formula & symmetry & system & theory & remark & result \\
\hline
aqueous In-P scission with HF as the etching species (InCl$_{2}$(H$_{2}$O)-PH$_{2}$ cluster for InP) & - & extra explicit waters: 3, etchant: 1 M, path: new group binds to the metal first & ωB97M-V/SMD//B3LYP-D4 & this method missed its lab check; no saddle was found, so a constrained structure stands in for it; includes the metal's uptake of water; the metal may hold too few waters & ΔG(separated reactants → transition state 2) for forming the In–F bond at 25 °C 51.3 kJ mol⁻¹ \\
diamond (Fd-3m) with Sb on 0.781% of the C sites (1.4×10²¹ cm⁻³) & - & periodic array of neutral dopants, at the undoped r2SCAN lattice, no spin-orbit coupling & LAK on r2SCAN geometries & not checked against measurements & doping-induced valence band edge shift (aligned at the host cores) 0.083 eV; remaining spectral weight at the top of the valence band 92 %; Sb character at the top of the valence band 4.9 %; dopant-induced CB edge shift (host-core reference) -0.119 eV; Bloch spectral weight of the CB edge 96 %; antimony character of the conduction band edge 7.7 % \\
gallium monoarsenide & - & Cr$_{Ga}$ center, charge state -1, 4 unpaired electrons & r2SCAN + T-matrix & not checked against measurements; the defect's scattering is probably a little low; a charged defect's resonance can depend on the cell's size; leaves out scattering by the defect's spin or reorientation; rough, as its electronic state depends on the k-points; sensitive to a small gap between the defect's levels & lowest resonant phonon-scattering frequency, sharp or broad, from the scattering phase shifts 0.99 THz \\
gallium mononitride & P6$_{3}$mc, #186 & cleavage along a (10-10) plane decorated with Cu interstitials, hexagonal wurtzite, copper sheet concentration 1.51 atoms per nm² or 1 for every 4 primitive 2D cells, uncharged cell, split between atomic planes spaced 1.84 Å, each surface exposing both Ga and N & PBEsol on rescaled r2SCAN geometries & not checked against measurements; may be of another magnetic state & change in work of separation per Cu solute atom vs. the undoped crystal, without surface relaxation -3.14 eV; maximum traction under rigid separation (estimated at the r2SCAN peak-traction opening) 30.2 GPa; peak traction change Δσ$_{max}$/σ$_{max}$,0 relative to the pure crystal (estimated at the r²SCAN peak opening) -16.2 % \\
aqueous-phase oxidation of the germanium–silicon bond in Ge(SiH$_{3}$)$_{3}$-SiH$_{3}$ (a model cluster for SiGe) using H$_{2}$O$_{2}$ as the oxidant along with HF & - & extra explicit H2O: 3, etchant: 1 M and preassociated, oxidation: multistep & B3LYP-D4/C-PCM & this method missed its lab check; ωB97M-V's barriers for Ge and SiGe are far above those from measured etch rates & free energy difference at 25 °C between the two points that fix the ωB97M-V barrier (upper minus lower) 117.4 kJ mol⁻¹ \\
indium monophosphide & F-43m, #216 & ordered alloy with Mg substituting for 1 of 8 In atoms, electrically neutral F-43m cell of In$_{7}$MgP$_{8}$, shear loading along [11-2] on (111), fully relaxed apart from the imposed shear & RPBE & - & shear force per unit deformed area at 38.5% shear strain 3.71 GPa; shear force per unit deformed area at 40.2% shear strain 3.64 GPa; shear force per unit deformed area at 42% shear strain 3.51 GPa \\
amorphous gallium zinc oxide with an atomic Ga:Zn ratio of 1:5 & - & Ga atom (bonded to 4 O; 3.94 Å from the defect) at an O vacancy holding two H (charge +2; as one H on metal and a hydroxyl; the missing O was bonded to 2 Ga and 1 Zn; nearest metals Ga at 1.7 Å, Zn at 2.0 Å, Ga at 2.9 Å, Zn at 3.0 Å and Ga at 3.3 Å) & r²SCAN & such values missed their lab check; a learned potential made the glass & ⁷¹Ga C_Q -11.9 MHz; η$_{Q}$ 0.52 \\
amorphous indium zinc oxide with an atomic In:Zn ratio of 1:1 & - & O atom (bonded to 2 In and 2 Zn; to 1 In and 3 Zn without the defect; 1.90 Å from the defect) at an O vacancy with one H 3.6 Å away (charge -1; as H on metal; the missing O was bonded to 1 In and 3 Zn; the metals nearest to the vacant site are In at 2.0 Å, Zn at 2.1 Å, In at 2.4 Å, In at 2.6 Å and Zn at 3.1 Å) & HSE06 on r2SCAN geometries & such values missed their lab check; a learned potential made the glass; it may ionize in a larger cell; metals trap two of the electrons, and in HSE06 such forms are almost never as stable as charge +1 & C_Q (e²qQ/h) of ¹⁷O 2.61 MHz \\
gaseous MoCl4(thf)2⁻ & - & quartet, anion of: tetrachlorobis(tetrahydrofuran)molybdenum & ωB97X-D3(BJ) & - & O-Mo-O bond angle 180 degrees \\
V_Ge near the SiO$_{2}$/Ge(001) interface & - & 0.8 Å into the Ge from interface 1, at a site bonded to 2 Ge + 2 O & TASK & one site in one model; one charge is only metastable; includes a wider rearrangement of the stack; not converged with the cell's size; the same calculation in HSE06 missed its lab check & (+1/0) charge transition level above the Ge VBM -0.35 eV \\
gallium monophosphide & F-43m, #216 & C replacing Ga at the coherent twin interface with (111) twin plane, rotation twin, q = +1 & HSE06 on r2SCAN geometries (VASP) & not checked against measurements; uncertain by about 0.005 eV from the potential step across the fault & dopant segregation energy at the site closest to the fault plane, taken from the side of the polar fault with the lower dopant energy, negative values meaning segregation is favored 0.045 eV; minimum segregation energy over sites near the planar fault, for the side of the polar fault on which the defect has the lower energy, negative if bound to the fault -0.033 eV \\
theta-aluminum(III) oxide & - & H$_{i}$–Mg$_{Al}$ pair, charge 0, C1 symmetry, atom: the defect's H, with 1 O as neighbours & r²SCAN & - & largest eigenvalue of the on-site force-constant matrix (all other atoms held fixed) 38.0 eV/Å²; self-force constant along the middle principal axis with the rest of the lattice frozen 5.37 eV/Å²; minimum principal value of the onsite force-constant tensor Φ$_{ii}$ (all other atoms clamped) 1.80 eV/Å²; harmonic ZPE(H) − ZPE(D) 90 meV \\
amorphous mixed oxide of indium, gallium and zinc in the atomic proportions 1:3:6 & - & 13 non-hydroxyl O atoms (those within 4 Å of the defect) at interstitial H (charge +1; as a hydroxyl; nearest metals Zn at 2.3 Å, Zn at 2.4 Å, Zn at 2.5 Å, Ga at 2.8 Å and Zn at 2.8 Å) & r²SCAN & not checked against measurements; a learned potential made the glass; without the cell's charged background, about 0.2 eV higher per unit of positive charge & average initial-state O 1s BE shift vs. the same atoms in the defect-free cell 0.16 eV \\
zinc telluride & - & Cr$_{i}$ center & r2SCAN+rVV10 with HSE06 band edges & a lower state may be missing; the guest may have taken a host atom's site & lowest stable charge state -1 e \\
gaseous In(SiCl3)Cl2 & - & name: dichloro(trichlorosilyl)indium & binary-encounter-Bethe (BEB) theory on Hartree-Fock orbitals with an ωB97M-V threshold & this method missed its lab check & maximum total electron-impact ionization cross section 20.4 Å² \\
RuCp2 adsorbed on bare θ-TaN(0001), ending in Ta & - & molecular adsorption, coverage 1.12 nm⁻² & vdW-DF2 & the same calculation in r2SCAN+rVV10 missed its lab check; partly dissociated, with a bond stretched by over 18%; the surface is metastable, as it has a lower form & electronic adsorption energy ΔE$_{ads}$, exothermic negative -3.48 eV \\
elemental bismuth & R-3m, #166 & (11-20) facet, A7 structure, 15.9 Å slab, with a stepped cut in a cell of 7.85 × 8.69 Å at 108°, for the Bi atom 1.77 Å below the outermost atom & r²SCAN & may depend on the slab's thickness & partial charge from Bader analysis 0.01 e; nearest-neighbor Bi-Bi distance 3.022 Å \\
C-type scandium sesquioxide & - & Rh$_{Sc}$ center, at the 8a Wyckoff position with 6 O nearest neighbours, average distance 2.12 Å & r²SCAN & the spin is unsure & number of unpaired spins in charge state -4 0.0; Rh site-projected magnetic moment inside the PAW augmentation sphere, defect charge +3 1.44 Bohr magnetons; Rh site-projected magnetic moment inside the PAW augmentation sphere, defect charge +2 1.27 Bohr magnetons; Rh site-projected magnetic moment inside the PAW augmentation sphere, defect charge +1 0.75 Bohr magnetons; Rh site-projected magnetic moment inside the PAW augmentation sphere, defect charge -1 0.83 Bohr magnetons; Rh site-projected magnetic moment inside the PAW augmentation sphere, defect charge -2 1.73 Bohr magnetons \\
bare (111)-oriented aluminum surface & - & ordered monolayer of the alcohol C8H18O (R-OH → RO* + ½ H2, R = octyl), Γ = 4.84 molecules nm⁻², 1/cell & r2SCAN+rVV10 on rev-vdW-DF2 geometries & not checked against measurements; a thicker slab binds a little more weakly & reaction energy per molecule relative to the uncoated surface and gas-phase molecules (negative = favorable) -1.65 eV \\
the reaction Ni(CH2CHCH2)(Cp)* + H* → Ni(CH2CHCH2)* + CpH* on Ni-terminated δ-Ni2Si(100) (axes b < a < c) & - & - & harmonic transition-state theory on r2SCAN+rVV10//rev-vdW-DF2 & the same calculation in rev-vdW-DF2 missed its lab check on barriers; an adsorbate's ring lies on the surface, and has nearly left its metal & log₁₀(k$_{1}$/s⁻¹), forward step, per site with θ = 1 for each adsorbed reactant, T = 200 °C 6.2; log₁₀(k$_{1}$/s⁻¹), forward step, per site with θ = 1 for each adsorbed reactant, T = 300 °C 7.3; log₁₀(k$_{1}$/s⁻¹), forward step, per site with θ = 1 for each adsorbed reactant, T = 400 °C 8.1 \\
MgO & Fm-3m & Ga on Mg's site next to Sc on Mg's site, charge +1, spin 1/2, about C2v symmetry, nucleus: O with 4 Mg at 2.02 to 2.14 Å and 1 Sc at 2.10 Å, 2.36 Å from the atom with the most spin, mean of 2 alike & DD-PBE0 on HSE06 geometries & this charge is never the stable one & ¹⁷O A$_{iso}$ -130 MHz; ¹⁷O dipolar hyperfine coupling T (A∥ = a$_{iso}$ + 2T) -13.7 MHz; C$_{Q}$(¹⁷O) 0.36 MHz; spin density integrated over the atom's Voronoi cell 0.098 electrons \\
nitrogen on the oxygen site near the interface of a-HfO$_{2}$ on a-InGa$_{3}$Zn$_{2}$O$_{8}$ & - & z = 5.5 Å into a-HfO$_{2}$ (z = 0 at interface 1), bonding neighbors: 4 Hf & TASK & one site in one model; shallow levels aren't counted; includes a wider rearrangement of the stack; a more oxidized form may be more stable & equilibrium trap charge state with E$_{F}$ at E$_{v}$ of a-InGa$_{3}$Zn$_{2}$O$_{8}$ 5 e; q at E$_{F}$ = E$_{CBM}$ of amorphous InGa$_{3}$Zn$_{2}$O$_{8}$ -1 e \\
the gas-phase protolysis BCl3 + CH3C(O)OH → BCl2OC(CH3)(O) + HCl & - & - & ωB97X-D3(BJ) & - & ΔS$_{rxn}$ at 298 K and 1 bar -8.0 J/(mol K); ΔZPE of reaction -10.7 kJ mol⁻¹ \\
amorphous mixed oxide of indium, gallium and zinc in the atomic proportions 1:2:1 & - & O atom (neighbours Zn at 1.94 Å (which has 4 O), Ga at 1.99 Å (4 O), In at 2.10 Å (4 O), Zn at 2.11 Å (5 O); 2.41 Å from the defect) at an O vacancy (charge +2; the missing O was bonded to 1 In, 1 Ga and 1 Zn; nearest metals Zn at 2.5 Å, In at 2.8 Å, Ga at 2.9 Å, Ga at 3.2 Å and Zn at 3.3 Å), spectrum broadened by 1 eV, photon energies calibrated using the experimental ZnO peak & r2SCAN with a full core hole & such values missed their lab check; a learned potential made the glass & O K-edge XANES onset energy at σ = 0.25 Mb 532.18 eV; O K-edge absorption centroid position in the 528–548 eV window 538.77 eV; O K-edge XAS peak position (1st of 2 peaks) 534.9 eV; O K-edge photoabsorption peak location (no. 2 of 2) 542.7 eV \\